Calculated properties

With TASK on r2SCAN geometries, we obtain for 4H-SiC (P63mc) doped with vanadium to 1.3×10²¹ cm⁻³ (2.78% of the carbon sites) (neutral dopants in a periodic supercell, hexagonal site with 4 Si neighbours, lattice fixed at the undoped host's r2SCAN values, site symmetry m, without spin-orbit coupling) (remark: not checked against measurements; another form is close in energy, and other methods may prefer it) a calculated mean energy of the second-lowest minority-spin impurity band in the gap (above the valence band edge) of 1.04 eV, a calculated bottom of the second-lowest minority-spin impurity band in the gap (above the valence band edge) of 0.83 eV, a calculated top of the second-lowest minority-spin impurity band in the gap (above the valence band edge) of 1.32 eV, a filling of the second-lowest minority-spin impurity band in the gap of 100 %, a share on V of the second-lowest minority-spin impurity band in the gap of 45 % and a share on V's neighbors of the second-lowest minority-spin impurity band in the gap of 23 %. With HSE06 on r2SCAN geometries, we obtain for hexagonal GaN (P63mc) with Sn substituting for 2.78% of the N atoms (1.2×10²¹ cm⁻³) (neutral dopants in a periodic supercell, undoped r2SCAN lattice parameters, without SOC) (remark: not checked against measurements) a calculated mean energy of the second-lowest minority-spin impurity band in the gap (above the valence band edge) of 2.01 eV, a calculated bottom of the second-lowest minority-spin impurity band in the gap (above the valence band edge) of 1.78 eV, a calculated top of the second-lowest minority-spin impurity band in the gap (above the valence band edge) of 2.71 eV, a filling of the second-lowest minority-spin impurity band in the gap of 75 %, a share on Sn of the second-lowest minority-spin impurity band in the gap of 37 % and a share on Sn's neighbors of the second-lowest minority-spin impurity band in the gap of 27 %. With r2SCAN, we obtain for 3C-SiC (F-43m) with Tl on 3.12% of the C sites (1.5×10²¹ cm⁻³) (periodic array of neutral dopants, at the undoped r2SCAN lattice, no spin-orbit coupling) (remark: not checked against measurements) a calculated mean energy of the second-lowest minority-spin impurity band in the gap (above the valence band edge) of 1.94 eV, a calculated bottom of the second-lowest minority-spin impurity band in the gap (above the valence band edge) of 1.84 eV, a calculated top of the second-lowest minority-spin impurity band in the gap (above the valence band edge) of 2.22 eV, a filling of the second-lowest minority-spin impurity band in the gap of 63 %, a share on Tl of the second-lowest minority-spin impurity band in the gap of 30 % and a share on Tl's neighbors of the second-lowest minority-spin impurity band in the gap of 25 %. With HSE06 on r2SCAN geometries, we obtain for bulk AlP (F-43m) in which 3.12% of the phosphorus sites are occupied by germanium (impurity density 7.6×10²⁰ cm⁻³) (periodic doping, neutral charge state, lattice vectors held at pristine r2SCAN values, -43m symmetry at the dopant, SOC off) (remark: not checked against measurements; another form is close in energy, and other methods may prefer it; its carriers are neither clearly free nor bound; the valence band edge is ill-defined) a calculated mean energy of the second-lowest minority-spin impurity band in the gap (above the valence band edge) of 0.45 eV, a calculated bottom of the second-lowest minority-spin impurity band in the gap (above the valence band edge) of 0.28 eV, a calculated top of the second-lowest minority-spin impurity band in the gap (above the valence band edge) of 0.53 eV, a filling of the second-lowest minority-spin impurity band in the gap of 50 %, a share on Ge of the second-lowest minority-spin impurity band in the gap of 30 % and a share on Ge's neighbors of the second-lowest minority-spin impurity band in the gap of 16 %. Calculations on F-43m 3C-SiC with Be impurities filling 3.12% of the Si sites (N_Be = 1.5×10²¹ cm⁻³) (periodic doping, neutral charge state, lattice vectors held at pristine r2SCAN values, 3m symmetry at the dopant, SOC off) with HSE06 on r2SCAN geometries (remark: not checked against measurements; another form is close in energy, and other methods may prefer it; its carriers are neither clearly free nor bound; the valence band edge is ill-defined) yield a calculated mean energy of the second-lowest minority-spin impurity band in the gap (above the valence band edge) of 1.35 eV, a calculated bottom of the second-lowest minority-spin impurity band in the gap (above the valence band edge) of 1.07 eV, a calculated top of the second-lowest minority-spin impurity band in the gap (above the valence band edge) of 1.55 eV, a filling of the second-lowest minority-spin impurity band in the gap of 0.0 %, a share on Be of the second-lowest minority-spin impurity band in the gap of 8 % and a share on Be's neighbors of the second-lowest minority-spin impurity band in the gap of 49 %.